Calculated properties

formula & space group & case & functional & remark & result \\
\hline
gas-phase DI channel e⁻ + SiFClBr2 → 2e⁻ + SiFClBr⁺ + Br & - & - & CCSD(T)//ωB97X-D3(BJ) & not checked against measurements & thermodynamic energy threshold E_thr at 0 K 11.97 eV \\
gas-phase reaction ZnCl(OAc) → ZnCl + OAc & - & - & a collision-limit estimate on ωB97M-V//PBE0-D3(BJ) & not checked against measurements & log10 of an upper bound on the high-pressure rate constant in s⁻¹ at 200 °C -29.0; log10 of an upper bound on the high-pressure rate constant in s⁻¹ at 300 °C -20.7; log10 of an upper bound on the high-pressure rate constant in s⁻¹ at 400 °C -14.8 \\
bare TiN(100) & - & reaction C2H5O* + H2O → EtOH + OH* at a full inhibitor layer of ethanol (bound by EtOH → C2H5O* + ½ H2; 6.7 per nm²), 1.78 nm² cell, gas at 10 Pa & transition-state theory on r²SCAN+rVV10 & this method missed its lab check on layers' densities and losses; the reference surface relaxed to a lower form & activation energy for reaction out of the adsorbed state from the Arrhenius equation at 250 °C 0.13 eV; log10(A / s⁻¹) for the reaction from the adsorbed state at 250 °C 13.0; log10(k/s⁻¹) from the adsorbed state at 250 °C 11.8; Ea for desorption of the gaseous product (Arrhenius, 250 °C) 1.32 eV; log10 of the frequency factor for desorption of the gaseous product in s⁻¹ at 250 °C 18.2; log10 of the desorption rate constant of the gaseous product in s⁻¹ at 250 °C 5.5 \\
layer of atomic O on the Si-terminated IrSi(011) surface & - & axes b < a < c, 5.1 O atoms/nm² & BEEF-vdW on rescaled rev-vdW-DF2 geometries & the same calculation in rev-vdW-DF2 missed its lab check on pure metals; the layer reconstructs the surface, and other reconstructions may be lower; metastable, as a structure with a displaced host atom lies lower & mean adsorption energy per O atom (O taken from gaseous H2O minus H2, negative if exothermic) -0.11 eV \\
unimolecular decomposition of NbFCl3(g) to NbCl3(g) and F(g) & - & - & PBE0-D3(BJ)//ωB97X-D3(BJ) & not checked against measurements & D_0 5.48 eV \\
polar orthorhombic HfO2 (space group 29) with a cation-site Ce fraction of 6.25% & - & (001) film at -2% biaxial strain, one quasi-random Hf30Ce2O64 cell, uniform polarization reversal with oxygen crossing the cation planes, through Pbcm & PBEsol & not checked against measurements & energy barrier to polarisation reversal, ΔEb 140.0 meV per formula unit; reaction energy of polarization switching, E_final − E_initial, without dopant rearrangement -0.2 meV per formula unit; c-axis spontaneous polarization, half the polarization change on switching 68.7 μC cm⁻² \\
freestanding (100)-oriented ZrO2 thin film 6 cation layers thick, cut from the ferroelectric orthorhombic Pca2_1 phase & - & polar axis c, with 2 HCl taken up on each face per 26 Å² cell & r²SCAN+rVV10 & not checked against measurements & mean bond length of surface oxygen with 4 cation neighbours 2.21 angstrom; average q_Bader of surface O bound to 4 cations -1.35 e; average bond length of surface OH bridging 2 metal atoms 2.07 angstrom; average Bader charge of surface OH bonded to 2 cations -0.65 e \\
InGaZnO4 in a low-density amorphous state at 4.75 g/cm³ & - & In atom (neighbours O at 2.05, 2.07, 2.10, 2.18 and 2.28 Å; nearest metal Zn at 3.00 Å; 3.04 Å from the defect) at interstitial H (charge 0; as H on metal; nearest metals Zn at 1.7 Å, In at 2.6 Å, In at 2.8 Å, In at 3.0 Å and Ga at 3.2 Å) & r2SCAN & a learned potential made the glass; the structure isn't a minimum in HSE06; this form is never the stable one in HSE06 & s-like net spin within the atom's PAW radius -0.001 electrons; p component of the local spin magnetization in the PAW sphere -0.001 electrons; atomic d spin population ρd within the PAW radius 0.000 electrons \\
gaseous AlCl2(dmp)⁺ & - & doublet, cation of: dichloro(3-dimethylaminopropyl)aluminium & ωB97X-D3(BJ) & - & distance from central Al to ligand Cl 2.064 angstrom; distance from central Al to ligand C 2.298 angstrom; R_Al–N 1.955 angstrom; smallest C–Al–Cl bond angle 103 deg; θ_max(C–Al–Cl) 105 deg; C-Al-N bond angle 88 deg \\
ZrB2 & P6/mmm & H migration by the interstitial mechanism, no tunneling, in the fastest direction, within the (001) plane & PBEsol + harmonic transition-state theory on rescaled r²SCAN geometries and vibrations & not checked against measurements & log₁₀ D (D in m²/s) at 100 °C -13.2; log₁₀ D (D in m²/s) at 400 °C -10.2; log₁₀ D (D in m²/s) at 800 °C -8.8; diffusion activation energy Q (from the slope of the Arrhenius plot at 400 °C) 0.50 eV; base-10 logarithm of the Arrhenius prefactor for diffusion in m²/s at 400 °C -6.5 \\
ReAl6 & No. 63 & native Re interstitial (Re_i), Re-Al dumbbell on Al's site, oriented about ⟨-112⟩ & r²SCAN + dilute-defect thermodynamics & not checked against measurements & E_f^eff (300 °C, stoichiometric) 2.79 eV; effective defect formation energy E_f,eff from the local Arrhenius slope of concentration at 300 °C, off-stoichiometric with 0.2 at.% excess Al 3.86 eV; effective defect formation energy E_f,eff from the local Arrhenius slope of concentration at 300 °C, off-stoichiometric with 0.2 at.% excess Re 1.13 eV \\
a shorted capacitor of wurtzite Al0.67Sc0.33N (0001) between Pt(111) electrodes & - & 8 cation planes thick, ordered alloy with zigzag chains of the rarer cation, fcc Pt strained to fit the film, abrupt single-domain model, with 1/3 N removed and 1/3 O added for each outermost cation at its top interface, at the bottom electrode & PBEsol on r²SCAN+rVV10 geometries & the same calculation in r2SCAN+rVV10 missed its lab check; includes any change in the interface's bonding & change in electron Schottky barrier height on polarization reversal (P away from minus toward the electrode) -0.38 eV \\
Al2Pd & No. 225 & - & RPBE & not checked against measurements & electron-phonon mass enhancement parameter λ 0.417; transport electron-phonon coupling constant λtr 0.409; logarithmic mean phonon energy, ω_log 16.7 meV \\
densified form of amorphous SiO2 & - & reaction Si-O + H2O → Si-OH + H-O of one molecule with one Si-O bond, at one 1.62 Å bond picked as typical, with the attacked Si bonded to 4 O, and the leaving O to 2 Si at an angle of 137° to the bond & r²SCAN+rVV10 & the glass is a bond-switching model; rough, as the saddle's unstable mode wasn't resolved; the attacked bond doesn't fully break & ZPE of the transition state minus that of the free gas and the empty glass 0.10 eV \\
SiF3N(CH3)2/t-MoSi2(112) (Si-terminated) & - & - & detailed balance with unit sticking on rev-vdW-DF2 & this method missed its lab check on binding energies & log10(kd/s⁻¹) for desorption at 200 °C 10.0; log10(kd/s⁻¹) for desorption at 300 °C 11.3; log10(kd/s⁻¹) for desorption at 400 °C 12.2 \\
reaction Ru(EtCp)(dmpd)* → Ru(CH3C(CH)CHC(CH2)CH3)(EtCp)* + H* on Ru(0001) precovered with 7.5 O per nm² & - & 1.59 nm² cell, dmpd: 2,4-dimethylpentadienyl & harmonic transition-state theory on optB88-vdW//rev-vdW-DF2 & the same calculation in rev-vdW-DF2 missed its lab check on clean surfaces' barriers; may be too fast, as any rise to the separated fragments isn't counted & base-10 logarithm of the forward reaction rate constant in s⁻¹ at 200 °C 5.9; base-10 logarithm of the forward reaction rate constant in s⁻¹ at 300 °C 7.1; base-10 logarithm of the forward reaction rate constant in s⁻¹ at 400 °C 8.1 \\
amorphous oxide of Ga and Zn in the atomic ratio 5:1 & - & Ga atom (bonded to 4 O; 3.63 Å from the defect) at interstitial H (charge +1; as a hydroxyl; nearest metals Ga at 2.5 Å, Zn at 2.6 Å, Ga at 2.8 Å, Ga at 3.4 Å and Zn at 3.5 Å) & LAK on r²SCAN geometries & such values missed their lab check; a learned potential made the glass; includes a lasting rearrangement of the glass & ⁷¹Ga QCC (C_Q) 28.4 MHz \\
substitutional Sb at a top-layer Al site of the Al-terminated θ-CuAl2(001) surface & - & - & rev-vdW-DF2 & this method missed its lab check on pure metals & Sb-on-Al defect formation energy E_f (chemical potentials: gas-phase SbH3 − 3/2 H2 for Sb, elemental solid for Al) -1.76 eV; seg. energy (ref. like site at depth 4.7 Å, negative favors this site) -1.21 eV \\
Br adsorbed on clean Cu(100), coverage 1.0 nm⁻² & - & 1.01 nm² cell & r²SCAN+rVV10 & this method missed its lab check on level shifts & surface work function 4.64 eV; work function change relative to the unmodified surface 0.05 eV \\
AlRh & No. 221 & isolated 0.74 nm thick (100) slab, 5 atomic layers, both faces Al-terminated, 300 K, current along [010] & r2SCAN & not checked against measurements; magnetic here, unlike the bulk, perhaps spuriously; functionals differ widely on its moments & conductance per unit width in the ballistic limit (Fermi energy shifted by -0.2 eV) 6.40 G₀/nm; conductance per unit width in the ballistic limit (Fermi energy shifted by -0.1 eV) 6.76 G₀/nm; conductance per unit width in the ballistic limit (Fermi energy shifted by +0.1 eV) 7.01 G₀/nm; conductance per unit width in the ballistic limit (Fermi energy shifted by +0.2 eV) 7.45 G₀/nm \\
isolated neutral Cr–Pd diatomic system & - & lowest electronic state found, relative to the separate atoms & scalar-relativistic LDA & not checked against measurements & interaction energy at a separation of 0.25 Å 11200.4 eV; interaction energy at a separation of 0.3 Å 7247.9 eV; interaction energy at a separation of 0.35 Å 4861.9 eV; interaction energy at a separation of 0.4 Å 3389.9 eV; interaction energy at a separation of 0.45 Å 2429.3 eV; interaction energy at a separation of 0.5 Å 1787.9 eV \\
amorphous Si2N2O with 1.7 NH2, 3.4 OH and 3.4 NH per nm² & - & C atom (in C5HF6O2, which has no bond to the surface; bonded to 3 F and C; one of 2 alike) of reacted hexafluoroacetylacetone (enol) (split into C5HF6O2 (with no bond to the surface) and H (on N)), coverage 0.85 per nm² & r²SCAN ΔSCF on r²SCAN+rVV10 geometries & its lab check passed, but had no case like this; one small patch, and a learned potential made the glass; the surface is metastable, as it has a lower form; other products may be lower & C 1s core-electron binding energy (CEBE) from the adsorbate-free substrate's vacuum level on a scale anchored to one measured line 296.53 eV \\
amorphous oxide with a metal composition of In:Ga:Zn = 4:2:3 & - & O atom (bonded to 1 In, 1 Ga and 1 Zn; 3.87 Å from the defect) at an O vacancy holding one H (charge +1; as H on metal; the missing O was bonded to 2 In and 2 Zn; nearest metals Zn at 1.8 Å, Zn at 1.9 Å, In at 2.0 Å, In at 2.6 Å and In at 3.7 Å) & r2SCAN & such values missed their lab check; a learned potential made the glass; the sign means little, as η is near 1 & C_Q(¹⁷O) -4.23 MHz; η (EFG) 0.91 \\
Ag & Fm-3m & free-standing 1.03 nm diameter [110] nanowire, 14 atoms per repeat & RPBE on rescaled r²SCAN geometries & - & N(EF) 0.272 states/(eV atom) \\